Computed values

Crystal	Symmetry	Functional	Number of electrons outside the atoms per formula unit
Ca9Bi3N2	#164	r2SCAN+rVV10	0.94